Calculated properties

| compound | space group | case | functional | remark | result |
|---|---|---|---|---|---|
| α-quartz SiO2 | P3221 | Al on Si's site next to Mg on Si's site, charge -1, atom: Mg with 4 O at 1.80 to 2.02 Å, part of the defect | r2SCAN ΔSCF | such values missed their lab check, which had only other elements; the frozen core may make Mg's shifts 10 to 20% too large | Mg 2p BE shift referenced to the magnesium-on-silicon defect with charge -2 2.94 eV; initial-state component of the Mg 2p XPS chemical shift, referenced to magnesium substituting for silicon in the -2 charge state 2.85 eV; core-hole screening contribution to the Mg 2p binding-energy shift with respect to substitutional Mg_Si with charge -2 0.09 eV |
| rock-salt MgO | - | H interstitial defect, charge +1, atom: Mg with 1 H at 1.93 Å and 6 O at 1.97 to 2.29 Å, 1.9 Å from the defect | r2SCAN ΔSCF | such values missed their lab check, which had only other elements; the frozen core may make Mg's shifts 10 to 20% too large | ΔE<sub>B</sub>(Mg 2p) relative to the perfect crystal 0.69 eV; initial-state contribution to the Mg 2p core-level shift relative to the perfect crystal 0.72 eV; core-hole screening component of the magnesium 2p XPS chemical shift vs. the defect-free crystal -0.03 eV |
| anatase (TiO<sub>2</sub>) | - | substitutional Mg on the Ti site, charge 0, atom: Mg with 6 O at 1.94 to 2.51 Å, part of the defect | PBEsol ΔSCF on r2SCAN geometries | such values missed their lab check, which had only other elements; metastable, as the same atoms form a lower defect; the frozen core may make Mg's shifts 10 to 20% too large | Mg 2p BE shift referenced to the magnesium-on-titanium defect with charge -2 0.48 eV |